First-principles data

| Crystal | Symmetry | System | Method | Remark | Result |
|---|---|---|---|---|---|
| a-HfO₂ functionalized with OH at 6.7 groups/nm² | - | Cl atom (bonded to 3 F, and to O of the surface) of intact adsorbed ClF3, coverage 0.84 × 10¹⁴ cm⁻² | r2SCAN on r2SCAN+rVV10 geometries | one small patch, and a learned potential made the glass; at best metastable, as a reacted form is lower | Bader effective charge of chlorine in the ground state 1.12 e |
| fluorite-type CoSi₂ | Fm3̄m, No. 225 | germanium dopant on a cobalt site | r2SCAN | not checked against measurements | diagonal component of the isotropic elastic dipole tensor, P11 = P22 = P33 (positive for lattice expansion) 13.0 eV |
| perovskite SrTiO₃/BaTiO₃ (110) superlattice | - | 1 and 1 cation planes in turn, stress-free, space group Pm, pseudocubic axes a ≤ b, single domain at 0 K and fixed strain | LDA | the same calculation in r2SCAN+rVV10 missed its lab check; seems to include a switch that may be irreversible; the cell is polar, so this may be a frozen ferroelectric's response; omits the quantum motion that keeps real SrTiO3 non-polar | εr (E ⊥ layers, between ±1 MV/cm) 311; polarization induced by 1 MV/cm (normal to the layers, in the stiffer sense) 7.24 μC/cm²; energy density stored at 1 MV/cm (normal to the layers, in the stiffer sense) 3.16 J/cm³; polarization induced by 1 MV/cm (normal to the layers, in the softer sense) 47.60 μC/cm²; energy density stored at 1 MV/cm (normal to the layers, in the softer sense) 3.23 J/cm³ |
| gas-phase reaction NbF5(NCMe) → NbF5 + MeCN | - | NCMe: acetonitrile | ωB97M-V//PBE0-D3(BJ) | not checked against measurements | bond dissociation energy at 298 K (as an enthalpy) 80.6 kJ/mol; reaction Gibbs free energy at 298 K and 1 bar 38 kJ/mol; reaction Gibbs free energy at 500 K and 1 bar 6 kJ/mol; reaction Gibbs free energy at 700 K and 1 bar -24 kJ/mol |
| amorphous oxide of Ga and Zn in the atomic ratio 5:1 | - | Ga atom (bonded to 4 O at 1.83 to 1.89 Å), defect-free quenched configuration #2 | r2SCAN with semicore states | such values missed their lab check; a learned potential made the glass | NQCC C_Q for Ga-71 13.4 MHz |
| Al–ligand bond cleavage in Al(N(CH₃)₃)* to give Al* + N(CH₃)₃* on Ir(111) | - | - | RPBE//rev-vdW-DF2 | this method puts whole depositions too far uphill | ΔE of reaction with adsorbates at infinite separation 1.08 eV |
| HfSi₂ | Cmcm, No. 63 | silicon vacancy | RPBE | the same calculation in r2SCAN missed its lab check on diffusion in compounds | migration energy along a 1.36 eV; diffusion activation energy Q along the a axis, defect formation plus migration, stoichiometric composition at 300 °C 1.93 eV; activation energy for a-axis migration, measured from the lowest-lying metastable configuration on the path 0.71 eV; b-axis migration barrier 1.63 eV; Qb (formation plus migration), stoichiometric composition at 300 °C 2.20 eV; migration barrier along c 0.32 eV |
| HCl adsorbed on amorphous Al2O3 with 7.2 OH per nm² | - | coverage 0.90 per nm², reacted: split into Cl (on Al) and H (on O), 1 Cl-H bond opened | HSE06-D3//r2SCAN+rVV10 | not checked against measurements; one small patch, and a learned potential made the glass; the surface is metastable, as it has a lower form; other products may be lower | reaction energy for chemisorption from the gas, with reaction at the surface (negative = exothermic) -1.42 eV |